Simulation summary

Task: estimate the PBEsol result for Cd2Sn2As2BiSb (C2, #5) (uniaxial strain ε = -1.2% along [100]).
Answer: volume 31.4 Å³ per atom

Q: What does BLYP give for Ta2VMo (Fm-3m, #225)?
A: The density of states within about 0.2 eV of the Fermi level is 1.384 states/eV per atom, the mean Fermi velocity is 4.611 10⁵ m/s, the shear modulus (Hill average) is 49.47 GPa, the Young's modulus (Hill average) is 137.1 GPa, the elastic constant C11 is 293.1 GPa and the elastic constant C12 is 153.2 GPa.